Simulation summary

According to optB88-vdW, a neutral interstitial boron atom in Y-Ti-Pd compound YTi3Pd12 (P4/mmm) (32-atom cell, μ_i = μ_i(pure element)) (remark: doubtful: it includes the strain energy of another functional's geometry) has a ΔE_f of 1.05 eV.
At the DFT (r2SCAN) level, the (10-10) face of Ni-Cu compound NiCu5 (P-3m1) (4.3 Å slab) shows a N(E) within ~0.2 eV of E_F of 0.549 states/eV per atom, a spin polarization near E_F of -38.26 % and a maximum spin magnetic moment on a single atom of 0.643 Bohr magnetons.
According to PBEsol+DMFT, the (100) surface of MgNiSn2 (Cmmm) (4.6 Å film) has a calculated electronic band gap of 0.00 eV.
At the DFT (LDA) level, the (110) surface of Ti4FePd3 (P4/mmm) (4.0 Å film) shows a N(E) within ~0.2 eV of E_F of 1.181 states/eV per atom, a spin polarization near E_F of 11.96 % and a maximum spin magnetic moment on a single atom of 0.814 Bohr magnetons.
According to BEEF-vdW, the (110) face of Cr3GaC (chromium gallium carbide) (Cmcm) (10.9 Å slab) (remark: doubtful) has a net spin moment of 0.22 μ_B/atom.
According to DFT-PBEsol, the neutral tellurium self-interstitial in Cd4SSe2Te (Amm2) (32-atom cell, μ_i = μ_i(pure element)) has a ΔE_f of 1.64 eV.
At the LAK level, CoSiGe (P4/nmm) shows a N(E) within ~0.4 eV of E_F of 0.351 states/eV per atom.
According to r2SCAN+D4, the (010) Al3BNP3 surface (Cm) (7.0 Å slab) has a calculated smallest valence-to-conduction band gap at the same k-point of 1.515 eV.